Computed values

compound, system, theory, remark, migration barrier of the pair of substitutional S and a vacancy on Ir sites (along [-101]) [eV], migration barrier of the pair of substitutional S and a vacancy on Ir sites (along [1-21]) [eV], migration barrier of the S interstitial or interstitialcy (along [-101]) [eV], migration barrier of the S interstitial or interstitialcy (along [1-21]) [eV]
diffusion of S along the coincidence interface between Ir(111) and Ti-terminated TiN(111), "16:13 supercell match, relative rotation 13.9°, with the strain (0.8% and 0.8%) applied to TiN", DFT (PBEsol), the same calculation in r2SCAN missed its lab check; an idealized interface, 3.38, 3.38, 2.45, 2.45